First-principles data

rev-vdW-DF2 run on CCHC_ads on ruthenium (10-11) finished: closest C(ads)–Ru(surf) contact = 2.07 Å, r(C–C) within the adsorbate = 1.50 Å, adsorbate C–H bond length = 1.10 Å